Simulation summary

We ran r²SCAN on monoclinic silver zinc aluminum selenide AgZnAlSe3 in Cm, monoclinic and found that its average electron effective mass is 0.15 m_e.
When tetragonal NaCa2AsO in P4/mmm, tetragonal is calculated with r²SCAN+D3(BJ), the average electron effective mass is 0.25 m_e.
When rhombohedral strontium nickel hydride SrNiH6 in R-3m, rhombohedral is calculated with GGA-PBEsol, the average electron effective mass is 0.40 m_e.
When orthorhombic radium strontium telluride Ra3SrTe4 in Cmmm, orthorhombic is calculated with r²SCAN (remark: doubtful), the average electron effective mass is 0.39 m_e.
When monoclinic sodium thallium bromide Na2Tl3Br5 in C2/m, monoclinic is calculated with r²SCAN (remark: doubtful), the average electron effective mass is 0.47 m_e.
We ran GGA-PBEsol on trigonal BaSr2ZnSi2O8 in P-3m1, trigonal and found that its average electron effective mass is 0.39 m_e.
We ran r²SCAN on rhombohedral BaB2HfO6 in R-3, rhombohedral and found that its average electron effective mass is 1.19 m_e.
We ran GGA-PBEsol on cubic sodium cadmium iridium hydride NaCdIrH6 in F-43m, cubic and found that its average electron effective mass is 0.55 m_e.
When triclinic Rb2AsPS4 in P1, triclinic is calculated with rev-vdW-DF2 (remark: doubtful), the average electron effective mass is 1.58 m_e.
We ran r²SCAN+D3(BJ) on tetragonal silver copper indium telluride AgCuIn2Te4 in I-42m, tetragonal (remark: doubtful: the gap is so narrow that the bands may be inverted) and found that its average electron effective mass is 0.04 m_e.
When rhombohedral Al7P3AsSb3 in R3m, rhombohedral is calculated with r²SCAN, the average electron effective mass is 0.38 m_e.
When K2GaInO4 in P2/m is calculated with TASK, the average electron effective mass is 0.41 m_e.